Simulation summary

[optB86b-vdW] Ru2WTi3 (space group P4/mmm, No. 123) (remark: doubtful: it includes the strain energy of another functional's geometry): E_f = -0.50 eV per atom
[WC] SrRu2Ge2 (space group I4/mmm) (remark: doubtful: it includes the strain energy of another functional's geometry): E_f = -0.48 eV per atom
[PET-OMat-S (machine-learned potential)] VMo2C2 (space group R-3m): E_f = -0.27 eV per atom
[SevenNet-0 (machine-learned potential)] Cu2Pt3 (space group P-3m1, No. 164): E_f = -0.13 eV per atom
[PBEsol] Bi3AsSe2 (space group C2/c, No. 15): E_f = -0.14 eV per atom
[HSE06] MnHf2B2 (space group P4/mbm, No. 127) (remark: doubtful: it includes the strain energy of another functional's geometry): E_f = -0.41 eV per atom
[BLYP] Y2Cu6Al (space group P-3m1) (remark: doubtful: it includes the strain energy of another functional's geometry): E_f = -0.28 eV per atom
[HSE06+D3(BJ)] NbZr2Te6 (space group C2/m, No. 12), sheet, 1 layer (remark: doubtful: it includes the strain energy of another functional's geometry): E_f = -0.60 eV per atom
[r2SCAN] YTiPd6 (space group Pmm2): E_f = -0.70 eV per atom
[TM] Nb3Zr2Hf2N7 (space group C2/m, No. 12) (remark: doubtful: it includes the strain energy of another functional's geometry): E_f = -1.56 eV per atom
[MACE-MPA-0 (machine-learned potential)] FeSi (space group Pm-3m): E_f = -0.52 eV per atom; vs lab value: FeSi (P213): formation enthalpy -19.2 kcal/mol, or -0.416 eV/atom (298 K, listed as formation energy)
[r2SCAN] InAgLaSr (space group F-43m, No. 216): E_f = -0.42 eV per atom
[PET-OMAD-S (machine-learned potential)] Ba4Mg4Ag4AlGa3 (space group R3m): E_f = -0.22 eV per atom
[PBEsol] Au3Hf2 (space group P4/nmm, No. 129): E_f = -0.61 eV per atom
[HSE06] Co6W7 (space group R-3m, No. 166) (remark: doubtful: it includes the strain energy of another functional's geometry): E_f = 0.37 eV per atom
[PET-OMAD-S (machine-learned potential)] Mo3VTa2 (space group R-3m, No. 166): E_f = -0.06 eV per atom
[optB88-vdW] Y4Ge2N (space group I4/mmm) (remark: doubtful: it includes the strain energy of another functional's geometry): E_f = -1.12 eV per atom
[rVV10] HfTaS2Se2 (space group C2/m), sheet, 1 layer: E_f = -1.07 eV per atom
[PET-OMat-S (machine-learned potential)] Hf3Pd2Si4 (space group C2/m, No. 12): E_f = -0.73 eV per atom
[PET-OMAD-S (machine-learned potential)] InNb4C2Se (space group P-6m2, No. 187): E_f = -0.64 eV per atom
[SevenNet-l3i5 (machine-learned potential)] NbAlO4 (space group P21212, No. 18): E_f = -2.66 eV per atom
[r²SCAN+D4] InAl4Sb5 (space group Imm2) (remark: doubtful: it includes the strain energy of another functional's geometry): E_f = -0.22 eV per atom
[MACE-MPA-0 (machine-learned potential)] alpha-LaS2 (space group P21/c): E_f = -1.87 eV per atom; vs lab value: LaS2 (phase not stated): formation enthalpy -156.7 kcal/mol (298 K)
[rVV10] PtMn3S8 (space group R-3m, No. 166), sheet, 1 layer: E_f = -0.53 eV per atom
[LDA] Ca6SiGeN6 (space group R3, No. 146) (remark: doubtful: it includes the strain energy of another functional's geometry): E_f = -1.24 eV per atom
[r2SCAN] Al3NiY3Ge2 (space group P-62m, No. 189): E_f = -0.82 eV per atom
[r²SCAN+D3(BJ)-ATM] ZrSn3Se8 (space group P2/m), sheet, 1 layer: E_f = -0.61 eV per atom
[SevenNet-l3i5 (machine-learned potential)] Ag2SiSe3 (space group Cmc21, No. 36): E_f = -0.27 eV per atom
[HSE06] MgMnZn6 (space group Amm2) (remark: doubtful: it includes the strain energy of another functional's geometry): E_f = 0.05 eV per atom
[PET-OMat-S (machine-learned potential)] Pt3TeSe2S3 (space group Cm, No. 8) (remark: doubtful: it includes the strain energy of another functional's geometry): E_f = -0.36 eV per atom
[r²SCAN+SOC] Y4Ag2ZnAl (space group R-3m) (remark: doubtful: it includes the strain energy of another functional's geometry): E_f = -0.38 eV per atom
[r²SCAN+SOC] PtGe2 (space group P21/c, No. 14) (remark: doubtful: it includes the strain energy of another functional's geometry): E_f = -0.31 eV per atom